1. Sr2Pd2GaAl (Ibam): r2SCAN volume 24.1 Å³/atom
2. MoRh4Pt4 (#1): r2SCAN volume 14.5 Å³/atom